Crystal; Space group; System; Method; Remark; Result
phosphorus at the Σ5 (001) twist grain boundary in body-centered cubic molybdenum; -; Γ = 1/0.99 atoms/nm²; r2SCAN; this method missed its lab check; segregation energy at the most stable site, relative to a substitutional site in bulk Mo (negative = favorable segregation) -1.78 eV
gaseous acac; -; name: the neutral radical of the acetylacetonato ligand; binary-encounter-Bethe (BEB) theory on Hartree-Fock orbitals with an ωB97M-V threshold; not checked against measurements; "total electron-impact ionization cross section at 70 eV 12.7 Å²; total electron-impact ionization cross section at 100 eV 12.8 Å²; total electron-impact ionization cross section at 200 eV 10.7 Å²; total electron-impact ionization cross section at 500 eV 6.49 Å²; total electron-impact ionization cross section at 1000 eV 3.99 Å²"
a-HfO2 between two Ti3AlC(001) contacts; -; "O atom (bonded to 3 Hf at 2.06 to 2.07 Å; 2.4 Å from the defect's centre; 3.9 Å into the amorphous HfO2 from the electrode's outer plane) at an O vacancy (1.8 Å into the amorphous HfO2 from the electrode's outer plane) in a stack"; r²SCAN ΔSCF; "atoms' shifts narrowly missed their lab check; one small model of the interface; the stack's own moments are left out"; O 1s chemical shift relative to the same atom in the absence of the defect -0.09 eV
an extra Ir atom in amorphous TaC; -; relaxed from the largest voids, mean over sites; r2SCAN; a learned potential made the glass; "Bader partial charge of iridium at rest, not at the saddle point -0.49 e; Bader atomic volume of Ir in the relaxed resting position 17.8 Å³; on-site magnetic moment of iridium in its relaxed configuration 0.0 μ_B; separation of the iridium atom from its closest neighbor in the relaxed state 2.10 Å"
the gas-phase dissociative ionization e⁻ + GaOCl → GaCl⁺ + O + 2 e⁻; -; -; PBE0-D3(BJ)//ωB97X-D3(BJ); not checked against measurements; thermochemical threshold at 0 K 12.75 eV
Cu; Fm-3m; Ga migration by the vacancy mechanism, path: the lowest for long-range travel, on Cu's site, paired with a vacancy of Cu; r2SCAN; "a rival form or path lies close; the same calculation in PBEsol missed its lab check"; "ΔVm (> 0 if the migration barrier rises under compression) 1.7 Å³; minimum ∂Em/∂ε_biax over orientations, (111) plane, tensile strain positive -26 meV/%; dE_m/dε for in-plane biaxial strain, (111) plane (ε > 0 in tension, max. over orientations) -19 meV/%; lowest (signed) strain coefficient of the migration energy among orientations, under uniaxial tension along [100] -59 meV/%; highest change in migration barrier per unit tensile strain over all orientations, uniaxial stress along [100] 25 meV/%"
parallel-plate capacitor of wurtzite-type Al0.67Sc0.33N(0001) with both Al(111) plates grounded; -; 8 cation planes thick, ordered alloy with zigzag chains of the rarer cation, fcc Al strained to fit the film, abrupt single-domain model, with 1/3 N removed and 1/3 O added for each outermost cation at its top interface, polarized toward the top interface, planes counted from the interface that the polarization points away from; r²SCAN+rVV10; "not checked against measurements; an electrode reconstructed"; "local cation–anion polar displacement normal to the interface at cation plane 1 0.47 Å; local cation–anion polar displacement normal to the interface at cation plane 2 0.49 Å; local cation–anion polar displacement normal to the interface at cation plane 3 0.49 Å; local cation–anion polar displacement normal to the interface at cation plane 4 0.49 Å; local cation–anion polar displacement normal to the interface at cation plane 5 0.49 Å; local cation–anion polar displacement normal to the interface at cation plane 6 0.49 Å"
a-InGaZnO4 (low density, 5.24 g/cc); -; O atom (bonded to 4 In at 2.14 to 2.22 Å), pristine structure from quench run 6; r²SCAN with semicore states; "such values missed their lab check; a learned potential made the glass; the sign means little, as η is near 1"; ¹⁷O quadrupolar coupling constant C_Q 1.80 MHz
amorphous In-Ga-O with In:Ga = 3:1; -; O atom (bonded to 1 In and 2 Ga at 1.87 to 2.10 Å), pristine structure from quench run 2; HSE06 on r²SCAN geometries; "such values missed their lab check; a learned potential made the glass"; ¹⁷O quadrupolar coupling constant C_Q 6.10 MHz
surface reaction SiCl* + H* → HCl* + Si* on the Ru(0001) surface; -; -; optB88-vdW//rev-vdW-DF2; "the same calculation in rev-vdW-DF2 missed its lab check; probably too high; only an estimate, as no saddle converged"; activation energy Ea (reference: reactants adsorbed separately) 1.96 eV
polar dissociation of an isolated TaBr2 molecule to TaBr⁺ and Br⁻ by electron impact; -; -; CCSD(T)//ωB97X-D3(BJ); "not checked against measurements; a ground state's spin is unsure"; thermochemical threshold at 0 K 8.56 eV
amorphous In-Ga-Zn oxide (In:Ga:Zn = 1:3:2); -; "Ga atom (bonded to 4 O; 3.25 Å from the defect) at an O vacancy (charge +2; the missing O was bonded to 2 In and 1 Ga; nearest metals Ga at 2.0 Å, Ga at 2.4 Å, In at 2.4 Å, In at 3.0 Å and Ga at 3.0 Å)"; r2SCAN; "such values missed their lab check; a learned potential made the glass; includes a lasting rearrangement of the glass"; "quadrupole interaction constant C_Q of the ⁷¹Ga nucleus 26.6 MHz; quadrupolar asymmetry parameter ηQ 0.77"
F-doped amorphous In-Zn-O (one F_O, In:Zn = 1:2); -; at an O site originally bonded to Zn at 1.95 Å, In at 2.15 Å, In at 2.23 Å, Zn at 2.46 Å, In at 2.48 Å; HSE06; "a learned potential made the glass; not checked against measurements; one site in one model"; trap depth Ec − Et (-/+) -1.45 eV
pyrite-type PtBi2; Pa-3; r2SCAN structure; PBEsol + Boltzmann transport with a constant relaxation time; "the same calculation in r2SCAN missed its lab check on Hall coefficients for a constant mean free path; without dispersion, so weakly bound layers or chains may lie too far apart; the mean Hall coefficient's sign depends on the scattering that is assumed"; ordinary RH (295 K, B → 0) -1.24 ×10⁻¹⁰ m³/C
tetragonal polymorph of Hf0.5Zr0.5O2 (P42/nmc) with 3.12% of its cation sites taken by La and 3.12% by Ta; -; zero external stress, random alloy modelled by one Hf15Zr15LaTaO64 SQS; PBEsol; "the same calculation in r2SCAN+rVV10 missed its lab check; functionals disagree widely"; "mean static dielectric constant at fixed strain 70.3; minimum principal value of the static relative permittivity tensor at fixed strain 20.1; intermediate principal value of the clamped static dielectric tensor 86.9; highest principal component of the static clamped-strain permittivity 103.9"
baddeleyite-type HfO2; -; boron in an interstitial position (B_i), charge -2, spin 1/2, about C1 symmetry, nucleus: Hf with 7 O at 2.03 to 2.29 Å and 1 B at 2.55 Å, 2.55 Å from the atom with the most spin; PBEsol on HSE06 geometries; "hardly checked against measurements for such a metal; this charge is never the stable one; the orbital term is left out, and may be large; the isotropic part lacks core polarization"; "isotropic component of the ¹⁷⁷Hf hyperfine tensor -1.93 MHz; ¹⁷⁷Hf dipolar HFC A_dip (A∥ = A_iso + 2A_dip) 4.15 MHz"
bare Si0.5Ge0.5(100) slab whose surface dimers are buckled with p(2×2) periodicity; -; SiHCl3 adsorbed, in-plane cell area 1.22 nm²; transition-state theory on r²SCAN+rVV10; "not checked against measurements; one random arrangement of the alloy"; "activation energy for molecular desorption from the Arrhenius equation at 250 °C 0.34 eV; base-10 logarithm of the Arrhenius A factor for non-dissociative desorption in s⁻¹ at 250 °C 16.0; log10 of the rate constant for non-dissociative desorption in s⁻¹ at 150 °C 11.9; log10 of the rate constant for non-dissociative desorption in s⁻¹ at 250 °C 12.7"
amorphous Ga-Zn-O with Ga:Zn = 1:5; -; "Ga atom (neighbours O at 1.84, 1.85 and 1.85 Å; nearest metal Zn at 3.13 Å; 1.65 Å from the defect) with the most spin in its sphere at an O vacancy (charge +1; the missing O was bonded to 2 Ga and 1 Zn; nearest metals Ga at 1.6 Å, Ga at 1.9 Å, Zn at 2.2 Å, Zn at 3.0 Å and Zn at 3.4 Å)"; HSE06 on r²SCAN geometries; "not checked against measurements; a learned potential made the glass; the structure isn't a minimum in HSE06; this method's Ga and In couplings were 30 to 70% too small in two measured radicals; the isotropic part lacks core polarization; this form is never the stable one in HSE06"; "⁶⁹Ga Fermi-contact hyperfine constant 1094 MHz; principal ⁶⁹Ga hyperfine coupling constant of smallest magnitude 1029 MHz; ⁶⁹Ga hyperfine coupling Ayy (intermediate-magnitude principal value) 1033 MHz; gallium-69 principal hyperfine parameter A of largest magnitude 1219 MHz"
gas-phase dissociation B(iPr)Cl2 → BCl2 + iPr; -; -; r²SCAN-D4//ωB97X-D3(BJ); not checked against measurements; dissociation energy at 0 K 3.80 eV
CH4* dissociation to CH3* + H* on the NiSi(111) surface exposing both Ni and Si; -; -; harmonic transition-state theory on RPBE//rev-vdW-DF2; -; "log10 of the rate constant of the forward reaction in s⁻¹ at 200 °C -3.5; log10 of the rate constant of the forward reaction in s⁻¹ at 300 °C -1.1; log10 of the rate constant of the forward reaction in s⁻¹ at 400 °C 0.6; log10 of the site-normalized backward rate constant in s⁻¹ at unit coverages, 300 °C -5.5; base-10 logarithm of the reactive sticking coefficient at 300 °C -14.3"
vanadium on Mo's site beside an adatom of H in free-standing monolayer 2H-MoTe2; -; -; rev-vdW-DF2; "the same atoms are lower as another defect; not checked against measurements"; pair binding energy (positive = bound) for neutral defects 1.08 eV
5-layer stack of WS2 in AbA CaC AbA BaB AcA stacking; -; stacking notation starts at the bottom, capitals mark anions; HSE06 on r²SCAN+rVV10 geometries; not checked against measurements; "conduction band edge at K with respect to the vacuum level above the slab -3.901 eV; layer-projected weight of the conduction band minimum (CBM) on layer 1 from the bottom 0.00 %; layer-projected weight of the conduction band minimum (CBM) on layer 2 from the bottom 100 %; layer-projected weight of the conduction band minimum (CBM) on layer 3 from the bottom 0.00 %; layer-projected weight of the conduction band minimum (CBM) on layer 4 from the bottom 0.00 %; layer-projected weight of the conduction band minimum (CBM) on layer 5 from the bottom 0.00 %"
H2O on α-SiO2(0001) (quartz) with 9.7 F/nm²; -; 0.70 intact molecules per nm²; rev-vdW-DF2//r²SCAN+rVV10; not checked against measurements; adsorption energy, defined as E(adsorbate/surface) − E(surface) − E(free adsorbate) -0.27 eV
SiH2I2/α-Al2O3(0001) (clean surface); -; coverage 0.73 per nm², reacted: split into SiH (on O), H (on Al) and 2 × I (on Al), 1 Si-H and 2 I-Si bonds opened; ωB97M-V//r²SCAN+rVV10; "not checked against measurements; other products may be lower"; reactive adsorption energy E_ads vs. gas-phase adsorbate (more negative = stronger binding) -5.44 eV
B1 MgO; -; nitrogen-for-oxygen substitution (NO); r2SCAN; the spin is unsure; "number of unpaired electrons per defect of charge +2 3; number of unpaired electrons per defect of charge +1 2; number of unpaired electrons per defect of charge 0 1; number of unpaired electrons per defect of charge -1 0.0; N local moment for q = +2 (PAW sphere) 1.22 μ_B; N local moment for q = +1 (PAW sphere) 0.99 μ_B"
an O dangling bond (backed by two Al) near the interface of amorphous Al2O3 on monolayer MoS2; -; 1.2 Å into the amorphous Al2O3 from interface 1; HSE06+D3(BJ); "one site in one model; the defect moves or rebonds away from this site; includes a wider rearrangement of the stack; its depth differs with its charge; this method missed its lab check"; E(+1/-1) − Ev, 1L-MoS2 0.77 eV
CH3C(CH2)(CH3)N on Si-terminated tetragonal MoSi2(112) with 7.3 preadsorbed N atoms per nm²; -; slab cell with a surface area of 1.24 nm²; optB88-vdW//rev-vdW-DF2; "the same calculation in rev-vdW-DF2 missed its lab check on clean surfaces; the surface itself rearranges; the layer rearranges into a higher form than its reference, and a lower one may exist; the layer has a lower arrangement that the search missed; may include a further rebuilding of the surface"; "formation energy (gas-phase references: CH4, NH3, H2) 1.51 eV; change in adsorption energy relative to the clean surface (positive = weaker binding) -0.20 eV"
isolated neutral Zn–Tc atom pair; -; head-on impact, CM-frame energies, lowest electronic state obtained; scalar-relativistic CCSD(T); not checked against measurements; "r_min(E = 1 eV) 2.126 Å; r_min(E = 3 eV) 1.887 Å; r_min(E = 10 eV) 1.609 Å; r_min(E = 30 eV) 1.349 Å; r_min(E = 100 eV) 1.066 Å; r_min(E = 300 eV) 0.827 Å"
amorphous InGaZnO_x (In/Ga/Zn molar ratio 4/2/3); -; "O atom (bonded to 2 In and 2 Zn; 2.79 Å from the defect) at an O vacancy (charge 0; the missing O was bonded to 2 In and 2 Zn; nearest metals In at 1.7 Å, In at 2.2 Å, Zn at 2.2 Å, Zn at 2.6 Å and In at 3.4 Å)"; r2SCAN; "not checked against measurements; a learned potential made the glass; with the core hole its sign may differ"; "O 1s XPS binding energy shift (initial-state approximation) referenced to the mean of all O sites in the defect-free film 0.21 eV; initial-state oxygen 1s core-electron binding energy minus that of the same atom without the defect -0.05 eV"
gas-phase ion-pair formation e⁻ + InH(OMe) → InH⁺ + OCH3⁻ + e⁻; -; -; ωB97M-V//ωB97X-D3(BJ); not checked against measurements; thermochemical threshold at 0 K 8.32 eV
β-Si3N4(0001) with 6.0 NH2 and 6.0 NH per nm²; -; reaction N-H* + Zr(NEtMe)4 → N-Zr(NEtMe)3* + HNEtMe (first ligand exchange), 1.50 nm² cell; r²SCAN+rVV10; -; "Bader charge of the reacting H atom at the transition state 0.46 e; Bader charge of the reacting Zr atom at the transition state 2.41 e"
Al; Fm-3m; under uniaxial tension along [221], all other stress components relaxed; r2SCAN; -; volume change at 15% tensile strain 6.0 %